First-principles data

BaIn₂Te₄ in Cccm, #66, (011) surface plane / r2SCAN+rVV10 / IP 5.75 eV
HfTa₃C₂ in P3m1, #156 / r²SCAN / calculated density 14.40 g/cm³ / energy above the lowest-energy combination of other phases 40 meV/atom / E_coh per atom 8.26 eV/atom / total DOS at the Fermi energy 0.47 per eV per atom